Task: estimate the DFT (r2SCAN) result for monoclinic Nb2NiGe2 (1 0 0) in C2/m, no. 12 (slab thickness = 8.6 Å).
Answer: density of states within about 0.2 eV of the Fermi energy 0.569 states/eV per atom

Q: What does PET-OMat-S (machine-learned potential) give for tetragonal PdPt2Si2 in P4/mbm, no. 127?
A: The average volume per atom is 14.7 Å3/atom.

Task: estimate the DFT (PBEsol) result for the (010) surface of TaNb2W2Mo in Amm2 (4.5 Å film).
Answer: work function Φ 4.60 eV

Q: What does DFT (r2SCAN) give for a slab cut parallel to the (10-10) plane of LaNi2Ga (roughly 11 angstroms thick, using the ordered phase's crystallographic axes, outermost lanthanum atoms replaced by lutetium)?
A: The work function Φ is 3.84 eV.